B5N3PAs (Imm2) by PET-OMAD-S (machine-learned potential) → cell volume per atom 8.2 Å^3/atom
hexagonal ScNi₂Si (No. 194) by AM05 → cell volume per atom 13.4 Å^3/atom
monoclinic TaAlSeCl₄ (No. 5) by DFT (r2SCAN) → cell volume per atom 30.0 Å^3/atom
Ti2SiC (R3m) by hybrid DFT (HSE06) → cell volume per atom 12.7 Å^3/atom
tetragonal ordered AlP₀.₅As₀.₅ (No. 115), ε_[001] = +2.4%, uniaxial by PET-MAD-S 1.6 (machine-learned potential) → cell volume per atom 21.9 Å^3/atom
tetragonal Ir₃Pt (No. 123) by DFT (LDA) → cell volume per atom 14.1 Å^3/atom
tetragonal Y₃RuZn₂ (No. 123) by DFT-PBEsol → cell volume per atom 20.9 Å^3/atom
orthorhombic Zn₂Cd₃In₂S₈ (No. 22) by DFT-PBEsol → cell volume per atom 23.4 Å^3/atom
orthorhombic TlGa₃O₄Cl₄ (No. 42) by HSE06+D3(BJ) → cell volume per atom 16.8 Å^3/atom
monoclinic Cu₂HgGeSSe₃ (No. 8) by DFT (LDA) → cell volume per atom 21.4 Å^3/atom
monoclinic BiSbV₂O₈ (No. 3) by hybrid DFT (HSE06) → cell volume per atom 17.3 Å^3/atom
orthorhombic Bi₄Se₃O₄ (No. 38), -3.6% isotropic strain within the (010) plane by DFT (r2SCAN) → cell volume per atom 19.0 Å^3/atom
hexagonal Pt₃Cu (No. 194) by WC → cell volume per atom 14.4 Å^3/atom
rhombohedral ordered ScGa₀.₅Al₁.₅ (No. 166) by MACE-MPA-0 (machine-learned potential) → cell volume per atom 18.0 Å^3/atom
Al3InSi2O10 (Pnn2) by DFT (r2SCAN) → cell volume per atom 11.6 Å^3/atom
orthorhombic CaCdCu₄O₆ (No. 25), +1.5% isotropic strain within the (100) plane by HSE12s → cell volume per atom 12.2 Å^3/atom